- ordered AgGaS1.5Te0.5 [C2, No. 5], (010) biaxial strain, ε = -1.5%: HSE minimum optical phonon frequency ω_min at the Γ point (imaginary modes negative) 33.02 cm-1
- MgZnSn [F-43m, No. 216]: r²SCAN resistivity ρ at 300 K 14.6 μΩ-cm
- BaAu2Sn2 [I4/mmm], +4.5% shear strain between [110] and [001]: MS-PBEl electronic density of states near the Fermi level (within about 0.2 eV) 0.449 states/eV per atom, elastic strain energy 5.238 meV/atom, shear stress component 1.426 GPa
- GaPd2Cu [Fm-3m, No. 225]: MACE-MPA-0 (machine-learned potential) (remark: without LO-TO splitting) highest optical phonon frequency at Γ 175 cm-1
- Mg3ZrIr4 [P4/mmm, No. 123]: rev-vdW-DF2 electronic density of states near the Fermi level (within about 0.2 eV) 0.358 states/eV per atom
- Co2AlSi [Fm-3m, No. 225]: TPSS net magnetization 0.29 μB per atom
- defect stannite zinc gallium selenide: r²SCAN enthalpy of formation -0.76 eV atom⁻¹
- SrCu3Zn2 [P6/mmm, No. 191]: r²SCAN electronic density of states near the Fermi level (within about 0.2 eV) 0.319 states/eV per atom, direction-averaged ω_p 6.599 eV, in-plane Drude plasma frequency 5.492 eV, unscreened plasma frequency along c 8.385 eV, ρ_0λ averaged over transport directions 10.87 10⁻¹⁶ Ω m², basal-plane ρλ 14.60 10⁻¹⁶ Ω m²